1. Cu4Zn2SiGeS8 (Amm2): LDA (remark: doubtful: it includes the strain energy of another functional's geometry) energy of formation -0.61 eV/atom
2. AgBaSb (P-6m2, No. 187): PET-MAD-S 1.6 (machine-learned potential) energy of formation -0.93 eV/atom
3. BaGe3S4 (Cmmm): r²SCAN energy of formation -0.59 eV/atom
4. NbHfCSi (R3m, No. 160): rev-vdW-DF2 (remark: doubtful: it includes the strain energy of another functional's geometry) energy of formation -0.63 eV/atom
5. NbIr2Co (Amm2): rMS-RPBEl (remark: doubtful: it includes the strain energy of another functional's geometry) energy of formation -0.48 eV/atom
6. Cr3Nb3C2N4 (P3m1, No. 156): GGA-PBEsol energy of formation -0.64 eV/atom
7. AuMn2CrN (P4/mmm, No. 123): r²SCAN (remark: doubtful) energy of formation -0.42 eV/atom
8. Rb2NbBr2I4 (C2/m): revTPSS (remark: doubtful: it includes the strain energy of another functional's geometry) energy of formation -1.17 eV/atom
9. Al2SnI6 (R3): rev-vdW-DF2 energy of formation -0.85 eV/atom
10. Ir2FeIn (Fm-3m, No. 225): PET-OMat-S (machine-learned potential) energy of formation 0.05 eV/atom
11. Zn5PbSe4Te2 (P3m1, No. 156): LDA (remark: doubtful: it includes the strain energy of another functional's geometry) energy of formation -0.37 eV/atom
12. Pd3Pt2Ni3 (R3m): PET-OMat-S (machine-learned potential) energy of formation -0.01 eV/atom
13. BaAuSn (P-6m2): LDA energy of formation -0.73 eV/atom
14. SnS (Pmn2_1, No. 31): rev-vdW-DF2 energy of formation -0.56 eV/atom; vs lab value: SnS (Pnma): formation enthalpy = -100 kJ/mol (298 K)
15. ZrRuAs (P-62m): AM05 energy of formation -0.92 eV/atom
16. Ga4In4As6BiSb (Pm): r²SCAN energy of formation -0.27 eV/atom
17. Ga2In2YAs5 (Immm, No. 71): MACE-MPA-0 (machine-learned potential) energy of formation -0.25 eV/atom
18. Co2Pt2Ni3 (C2/m): r²SCAN energy of formation -0.10 eV/atom
19. Ga2Al5Sb7 (R3m): revTPSS (remark: doubtful: it includes the strain energy of another functional's geometry) energy of formation -0.09 eV/atom
20. MoAl (C2/m, No. 12): HSE energy of formation -0.16 eV/atom
21. InNiY (Pnma, No. 62): MS0 (remark: doubtful: it includes the strain energy of another functional's geometry) energy of formation -0.55 eV/atom
22. GaInCuTe4 (P222, No. 16): LDA energy of formation -0.12 eV/atom
23. Al3GaP2Sb2 (Amm2, No. 38): GGA-PBEsol energy of formation -0.26 eV/atom
24. Sn4Ag2Pd (C2/m, No. 12): HSE energy of formation -0.15 eV/atom